Simulation summary

Q: What does r²SCAN give for Cu self-diffusion along the coincidence interface of Cu(111) with Ti(0001) (commensurate 4:3 supercell, rotated 30°, with Ti strained -0.6%/-0.6%) (remark: this method missed its lab check; an idealized interface; metastable, as the host can rebuild around the defect)?
A: The E_f(V_Cu) is 1.15 eV.